Computed values

* HfTiS₄ [#187], 1 + 1 superlattice: v2-sregTM density of states N(E) averaged over approximately EF ± 0.4 eV 0.374 states/eV per atom
* Mn₂SSe₂, nanosheet, two layers, parallel, Se over Se: r²SCAN+rVV10+SOC density of states N(E) averaged over approximately EF ± 0.2 eV 0.265 states/eV per atom, largest atomic spin magnetic moment 3.999 μB, maximum magnitude of the site-projected orbital moment 0.014 μB
* V₂SnSb [#47], 1 + 1 superlattice: DFT (r2SCAN) density of states N(E) averaged over approximately EF ± 0.4 eV 0.650 states/eV per atom
* NaAgCdS₂ [#156]: r²SCAN-L CBM effective mass 0.15 m_0
* FrKAg2Te2 [P-3m1]: PET-MAD-S 1.6 (machine-learned potential) Voigt–Reuss–Hill shear modulus 13.39 GPa, modulus of elasticity (Hill average) 33.79 GPa, C11 57.47 GPa, C12 24.84 GPa, C13 10.44 GPa, C33 27.37 GPa
* Si2SnGe [P-4m2], 1 + 1 superlattice: MACE-MPA-0 (machine-learned potential) Voigt–Reuss–Hill shear modulus 29.95 GPa, modulus of elasticity (Hill average) 78.66 GPa, VRH Poisson's ratio 0.313, Vickers hardness (empirical model) 4.523 GPa, longitudinal wave velocity of the polycrystalline aggregate 5.128 km s⁻¹, polycrystalline shear wave velocity 2.675 km s⁻¹
* GaP [P42/mnm]: DFT-PBEsol reciprocal of the direction-averaged inverse hole effective mass 0.290 m_0 [observed: GaP (sphalerite, F-43m): hole mass 0.67 m_e]
* Ba₄GeP [#123]: DFT (r2SCAN) formation enthalpy -0.82 eV/atom
* Sc₄As₂BiSb [#166], 1 + 1 superlattice: r²SCAN+rVV10 (remark: doubtful: it includes the strain energy of another functional's geometry) formation enthalpy -1.28 eV/atom
* CdHgRu₄P₂ [#38], 1 + 1 superlattice: DFT-PBEsol density of states N(E) averaged over approximately EF ± 0.4 eV 0.666 states/eV per atom
* Ga [Cmcm]: hybrid DFT (HSE06) density of states N(E) averaged over approximately EF ± 0.4 eV 0.286 states/eV per atom
* BaSrCu₂Si₄ [#38], 1 + 1 superlattice: r²SCAN+D4 formation enthalpy -0.32 eV/atom
* VCrN [#162], 2 + 2 superlattice: hybrid DFT (HSE06) density of states N(E) averaged over approximately EF ± 0.4 eV 0.596 states/eV per atom
* SiGeO₄ [#17], 2 + 2 superlattice: MS0 CBM effective mass 0.58 m_0
* TaNb2Mo3 [Cmmm]: OFR2 (remark: doubtful: it includes the strain energy of another functional's geometry) formation enthalpy -0.15 eV/atom
* Ti₆TlInN₂ [#123], 1 + 1 superlattice: DFT-PBEsol formation enthalpy -0.95 eV/atom
* FeCo4 [I4/m]: BLYP density of states N(E) averaged over approximately EF ± 0.4 eV 1.104 states/eV per atom, near-EF spin polarization -48.56 %, largest atomic spin magnetic moment 2.493 μB
* Sc₂HfZrN₄ [#123], 1 + 1 superlattice: AM05 density of states N(E) averaged over approximately EF ± 0.4 eV 0.221 states/eV per atom
* CaCuBi [#216]: DFT (r2SCAN) formation enthalpy -0.56 eV/atom
* BaSr₃In₄As₄ [#107]: HISS mean atomic volume 32.0 A^3/atom
* BaSrAu₂As₂ [#187], 2 + 2 superlattice: optPBE-vdW mean atomic volume 26.9 A^3/atom
* Cr₃Sn [#194]: DFT (r2SCAN) mean atomic volume 14.1 A^3/atom
* Sc₃PS₂ [#71]: DFT (r2SCAN) calculated energy gap 0.00 eV
* Y4GePTe2 [Cmmm]: hybrid DFT (HSE06) calculated energy gap 0.00 eV
* YLuTa₂N₄ [#164], 1 + 1 superlattice: DFT (r2SCAN) formation enthalpy -1.71 eV/atom
* A15 V₃Ga [#223]: PET-OMat-S (machine-learned potential) mean atomic volume 13.7 A^3/atom
* Hf2Ta2WRu [P4/mmm], 1 + 1 superlattice: OFR2 density of states N(E) averaged over approximately EF ± 0.4 eV 0.934 states/eV per atom
* Cd₄MgHgSe₄Te₂ [#31], 2 + 2 superlattice: PET-MAD-S 1.6 (machine-learned potential) Voigt–Reuss–Hill shear modulus 15.00 GPa, modulus of elasticity (Hill average) 40.35 GPa, VRH Poisson's ratio 0.345, longitudinal wave velocity of the polycrystalline aggregate 3.358 km s⁻¹, polycrystalline shear wave velocity 1.632 km s⁻¹, elastic Debye temperature θD 174.5 K
* Zr4CuAs [P4/mcc]: PET-OMat-S (machine-learned potential) mean atomic volume 19.6 A^3/atom
* Cd₂SiGeN₄ [#82], 1 + 1 superlattice: DFT-PBEsol calculated energy gap 1.32 eV
* Ta₂VMn [#123]: optB88-vdW density of states N(E) averaged over approximately EF ± 0.4 eV 0.906 states/eV per atom
* SrNiPdGaSi [#28], 2 + 2 superlattice: DFT-PBEsol formation enthalpy -0.64 eV/atom